{"formula": "rhombohedral Ga4Al3P7", "sg": "R3", "case": "substitutional Ge on the P site (Ge_P) (site 3 of 3), 1 in 21", "xc": "DFT-PBEsol", "substitution energy [eV]": 1.71}
{"formula": "tetragonal Ba2IrGaN", "sg": "P4/mmm", "case": "substitutional Cs on the Ba site (Cs_Ba), 1 in 12", "xc": "hybrid DFT (HSE06)", "remark": "doubtful: it includes the strain energy of another functional's geometry", "substitution energy [eV]": 1.89}